Simulation summary

non-crystalline In-Ga oxide of metal composition In:Ga = 2:1, O atom (neighbours Ga at 1.97 Å (which has 5 O), In at 2.17 Å (6 O), Ga at 2.18 Å (5 O), In at 2.19 Å (7 O)), defect-free, quenched sample 5, 1 eV broadening, energy scale calibrated to ZnO's measured peak
functional: r2SCAN with a full core hole
remark: not checked against measurements; a learned potential made the glass
oxygen K-edge photoabsorption cross section at peak 1 of 2: 1.11 Mb
peak absorption cross section at the oxygen K edge (2nd peak out of 2): 0.70 Mb